First-principles data

With hybrid DFT (HSE06), we obtain for PbBeZn2Se4 (P3m1) a ΔHf of -0.67 eV atom⁻¹. With DFT (r2SCAN), we obtain for Au3Sn (I4/mmm) a ΔHf of 0.01 eV atom⁻¹. Calculations on MnFe3Te4 (P-42m) with mBEEF (remark: doubtful: it includes the strain energy of another functional's geometry) yield a ΔHf of -0.09 eV atom⁻¹. Calculations on MnFe3 (P-6m2) with PET-OMat-S (machine-learned potential) yield a ΔHf of 0.04 eV atom⁻¹. With hybrid DFT (HSE06), we obtain for ZrTi3B2 (P-1) (remark: doubtful: it includes the strain energy of another functional's geometry) a ΔHf of -0.56 eV atom⁻¹. Calculations on Fe4Co3Pd (I4/mmm) with MACE-MPA-0 (machine-learned potential) (remark: doubtful: it relaxed to a cell whose proportions differ from the given one's by over 8%) yield a ΔHf of 0.00 eV atom⁻¹. With optB88-vdW, we obtain for MgLa2Co2 (Cmmm) (ferromagnetic order) (remark: doubtful: it includes the strain energy of another functional's geometry) a ΔHf of -0.05 eV atom⁻¹. With DFT (r2SCAN), we obtain for Bi2Ge2S7 (C2/m) a ΔHf of -0.24 eV atom⁻¹. Calculations on Cd2SnO4 (C2/m) with MACE-MPA-0 (machine-learned potential) yield a ΔHf of -1.41 eV atom⁻¹. Calculations on YbGa2P2 (P-3m1) with MACE-MPA-0 (machine-learned potential) yield a ΔHf of -0.54 eV atom⁻¹. With DFT-PBEsol, we obtain for HfTi2VN4 (Cm) a ΔHf of -1.69 eV atom⁻¹. Calculations on BaIrRhO6 (P-31m) with SOGGA yield a ΔHf of -1.28 eV atom⁻¹. With SevenNet-l3i5 (machine-learned potential), we obtain for Sc5MnPd4 (P4/mmm) a ΔHf of -0.74 eV atom⁻¹. Calculations on CrHfCN (P21/c) with DFT (r2SCAN) yield a ΔHf of -0.92 eV atom⁻¹. With DFT-PBEsol, we obtain for Ca2Ir4ZnPb3 (P-4m2) a ΔHf of -0.03 eV atom⁻¹. Calculations on ZrTa5C4 (P3m1) with DFT (LDA) yield a ΔHf of -0.44 eV atom⁻¹. With DFT-PBEsol, we obtain for CrRu2ZnCd (Pmmn) a ΔHf of 0.10 eV atom⁻¹. With DFT (r2SCAN), we obtain for dicobalt nitride (P-31m) (remark: doubtful) a ΔHf of 0.16 eV atom⁻¹. With PET-MAD-S 1.6 (machine-learned potential), we obtain for ordered ZnS0.5Se0.5 (P3m1) a ΔHf of -0.93 eV atom⁻¹. Calculations on Cs6AgAuSe2 (P-6m2) with DFT (r2SCAN) yield a ΔHf of -0.64 eV atom⁻¹. With MACE-MPA-0 (machine-learned potential), we obtain for CoFe3N4 (Pc) a ΔHf of -0.03 eV atom⁻¹. Calculations on NbSn2S6 (C2/m) with MACE-MPA-0 (machine-learned potential) (remark: doubtful: it includes the strain energy of another functional's geometry) yield a ΔHf of -0.53 eV atom⁻¹. Calculations on InMnGaF6 (P312) with DFT-PBEsol yield a ΔHf of -2.29 eV atom⁻¹. With DFT-PBEsol, we obtain for Zr3Ta3Si4 (Amm2) a ΔHf of -0.85 eV atom⁻¹. With DFT-PBEsol, we obtain for PbCd2ZnSe4 (P1) (P1 order with 54% unlike pairs) a ΔHf of -0.49 eV atom⁻¹. With r2SCAN+rVV10, we obtain for C6H18Si2Po (C2/c) a ΔHf of -0.22 eV atom⁻¹. With hybrid DFT (HSE06), we obtain for Pt5Ni (P4/mmm) (ferromagnetic order) (remark: doubtful: it includes the strain energy of another functional's geometry) a ΔHf of -0.15 eV atom⁻¹. Calculations on Hf3SnC4 (Pm) with DFT (r2SCAN) yield a ΔHf of 0.18 eV atom⁻¹. With LAK, we obtain for HfMo3Se2Te6 (P3m1) (remark: doubtful: it includes the strain energy of another functional's geometry) a ΔHf of -0.42 eV atom⁻¹. Calculations on C44H34N2Se6 (P-1) with r2SCAN+D3(BJ) (remark: doubtful: it includes the strain energy of another functional's geometry) yield a ΔHf of 0.00 eV atom⁻¹. Calculations on AgAu2InBi2 (P-4m2) with hybrid DFT (HSE06) (remark: doubtful: it includes the strain energy of another functional's geometry) yield a ΔHf of -0.04 eV atom⁻¹. With PET-OMAD-S (machine-learned potential), we obtain for Zn2Cd3S3Te2 (R3m) a ΔHf of -0.51 eV atom⁻¹.